Computed values

Within DFT (PBEsol), Cu incorporated on the Mn sublattice (8-fold site) in rhombohedral Mn2La3Sb3O14 in R-3m, rhombohedral (1 in 4) is found to have a calculated ε(lowest unoccupied) − ε(highest occupied) of 0.000 eV.

A neutral S vacancy defect (site 1 of 4) in trigonal Sn3HfS4Se4 in P3m1, trigonal (36-atom cell) was studied in rev-vdW-DF2, where its calculated ε(lowest unoccupied) − ε(highest occupied) equals 0.000 eV.

Within DFT (PBEsol), cubic ReSTe in F-43m, cubic is found to have a calculated ε(lowest unoccupied) − ε(highest occupied) of 0.089 eV.

Sb incorporated on the Mo sublattice in hexagonal Mo3CsS3 in P6_3/m, hexagonal (1 in 12) was studied in CAM-B3LYP, where its calculated ε(lowest unoccupied) − ε(highest occupied) equals 2.834 eV, its net spin magnetic moment per cell equals 1 Bohr magnetons and its maximum local spin moment equals 0.318 Bohr magnetons.

Within PBEsol+U, Hg substituting for Zn (site 1 of 2) in Sr2Zn2As3 in C2/m (1 in 12) is found to have a calculated ε(lowest unoccupied) − ε(highest occupied) of 0.000 eV.

Within r2SCAN meta-GGA, As substituting for N (next to 3 Al and 3 Y) in Y3Sc2Al2N7 in C2/m (1 in 21) is found to have a calculated ε(lowest unoccupied) − ε(highest occupied) of 0.000 eV.

Within MS1, tetragonal In2CuAsS2 in I-4m2, tetragonal is found to have a calculated ε(lowest unoccupied) − ε(highest occupied) of 0.000 eV.

monoclinic Zn2Hg2SeTe3 in Pm, monoclinic was studied in DFT (PBEsol), where its calculated ε(lowest unoccupied) − ε(highest occupied) equals 0.000 eV.

A neutral As vacancy defect (site 3 of 3) in monoclinic Al6PAs5 in C2, monoclinic (48-atom cell) was studied in DD-r2SCANH, where its calculated ε(lowest unoccupied) − ε(highest occupied) equals 0.931 eV, its net spin magnetic moment per cell equals 1 Bohr magnetons and its maximum local spin moment equals 0.068 Bohr magnetons.

Mn incorporated on the Cu sublattice (site 2 of 2) in orthorhombic TiCu2Rb2Te4 in C222, orthorhombic (1 in 8) was studied in PBE0, where its calculated ε(lowest unoccupied) − ε(highest occupied) equals 0.981 eV, its net spin magnetic moment per cell equals 4 Bohr magnetons and its maximum local spin moment equals 4.377 Bohr magnetons.

Within DFT (PBEsol), a neutral Sn antisite on the Ge site (next to 1 Si and 3 Sn) in trigonal Si2GeSn in P3m1, trigonal (36-atom cell) is found to have a calculated ε(lowest unoccupied) − ε(highest occupied) of 0.000 eV.

Within r2SCAN meta-GGA, a neutral Al vacancy defect (site 2 of 2) in trigonal AlIn2N3 in P3m1, trigonal (36-atom cell) is found to have a calculated ε(lowest unoccupied) − ε(highest occupied) of 0.000 eV.